DFT results

PBEsol on HSE06 geometries run on monoclinic HfO2 in P21/c, Al on Hf's site, charge 0, spin 1/2, about C1 symmetry, nucleus: Hf with 7 O at 2.04 to 2.29 Å, 2.29 Å from the atom with the most spin (remark: a lower, rearranged state exists; the isotropic part lacks core polarization) finished: isotropic hyperfine coupling constant of ¹⁷⁷Hf = -12.3 MHz, axial part (A∥ − A_iso)/2 of the ¹⁷⁷Hf hyperfine tensor = -0.48 MHz